DFT results

Q: What does r2SCAN give for the Sc-Ga compound Sc₁₃Ga₂ in P-1, triclinic?
A: The electrons per atom (filled shells, Sc 3d) is 1.8, the band centre from the Fermi level (filled shells, Sc 3d) is -0.89 eV, the electrons per atom (filled shells, Ga 4s) is 1.3, the band centre from the Fermi level (filled shells, Ga 4s) is -6.45 eV, the electrons per atom (filled shells, Ga 4p) is 2.9 and the band centre from the Fermi level (filled shells, Ga 4p) is -1.99 eV.

Task: estimate the r2SCAN+rVV10 result for C₁₈S₂F₁₀ in P-1, triclinic.
Answer: mean Bader basin volume (C) 8.6 Å³, mean Bader basin volume (S) 21.7 Å³ and mean Bader basin volume (F) 15.2 Å³